Calculated properties

1. Nb6Mo5Ge (Immm), (001) surface, 6.8 Å film: DFT-PBEsol surface energy σ 3.03 J m⁻²